Computed values

r2SCAN gives KLi2F3 in Immm (remark: doubtful) a hole effective mass (harmonic mean over directions) of 2.409 m_0.
PET-OMat-S (machine-learned potential) gives NaAlS2 in P-3m1 an E_form of -1.18 eV atom⁻¹.
HSE06 predicts that CSi7 in R3m has an average DOS within approximately ±0.2 eV of the Fermi level of 0.018 states/eV per atom.
PBEsol predicts that ordered In0.25Al0.75P0.75As0.25 in Pmm2 (+1.5% biaxial (001) strain at constant perpendicular cell length) has a static ε_r of 11.8.
PET-OMat-S (machine-learned potential) gives LaGe2NbO8 in I-4m2 a bulk modulus K of 159 GPa.
HSE06 gives TaZr2Mn in Immm a calculated band gap E_g of 0.00 eV.
r2SCAN predicts that MgHgZnSe3 in P3m1 (-3% biaxial strain in the (11-20) plane) has a strain energy E_s of 12.28 meV per atom and an average in-plane stress (tensile positive) of -2.470 GPa.
HSE06 predicts that ZrPtGa in P63/mmc has a bulk modulus K of 159 GPa.
LAK gives ordered MgS0.2Se0.8 in Immm (remark: doubtful: it includes the strain energy of another functional's geometry) an E_form of -1.37 eV atom⁻¹.
r2SCAN predicts that Nb5Mo in Cmmm has a ρ_calc of 8.838 g/cm³, a mean nearest-neighbour distance of 2.806 Å, a unit cell dimension a of 4.615 Å, a lattice parameter b of 13.95 Å, a unit cell dimension c of 3.271 Å and a mean distance between the Nb site and its first-shell neighbors of 2.941 Å.
r2SCAN gives ordered Ge0.125Si0.875 in P3m1 (-1.5% biaxial strain parallel to (10-10)) a calculated smallest direct gap of 1.005 eV.
HSE06 gives ordered Sc0.2In0.6Ga0.2N in R3m (-2.25% biaxial (0001) strain at constant perpendicular cell length) a calculated smallest direct gap of 1.582 eV, a strain energy E_s of 17.34 meV per atom and an average in-plane stress (tensile positive) of -8.960 GPa.
PBEsol gives ordered BeSiP1.5As0.5 in C2 a CBM effective mass of 0.32 m_0.
HSE06 predicts that InGa2P2As in I-4m2 has a calculated smallest direct gap of 1.605 eV.
r2SCAN gives InGaS2 in P21/m a unit cell dimension a of 6.810 Å, a lattice parameter b of 3.703 Å, a unit cell dimension c of 9.554 Å, a ρ_calc of 3.653 g/cm³, a mean nearest-neighbour distance of 2.369 Å and a lattice angle β of the conventional cell of 110.2 deg.
PBEsol gives La4Ru4Si3Ge in I4mm (at 1 GPa) a frequency of the lowest Γ-point optical mode (negative values denote imaginary frequencies) of 85.59 1/cm.
HSE06 gives CdMgSSe in P3m1 a calculated band gap E_g of 2.25 eV.
HSE06 gives PtPdAgGa in P4mm a calculated band gap E_g of 0.00 eV.
optPBE-vdW gives ZrTi2Ru in P4mm an E_form of -0.31 eV atom⁻¹.
PBEsol predicts that Ca6SeSTe4 in C2/m (using the Sr6SeSTe4 cell parameters) has a static ε_r of 20.8.
PBEsol predicts that La2IrAg in R3m has a frequency of the lowest Γ-point optical mode (negative values denote imaginary frequencies) of 71.09 1/cm.
HSE06 predicts that Fe6Pt4NiPd in I4/mmm (remark: doubtful: the reference from which the result counts may be unsound) has an energy of mixing ΔE_mix (reference states: Fe3Pt2Pd and Fe3Pt2Ni, both in space group P4/mmm) of 8.343 meV per atom.
N12-SX predicts that Rb2ScCl5 in P4/mmm (using the Cs2ScCl5 cell parameters) has a calculated smallest direct gap of 5.071 eV.
r2SCAN predicts that MgSc3Ag2 in P4/mmm has a frequency of the lowest Γ-point optical mode (negative values denote imaginary frequencies) of 73.68 1/cm.